Calculated properties

PtCs₃I [No. 161]; hybrid DFT (HSE06); computed E_g: 1.7 eV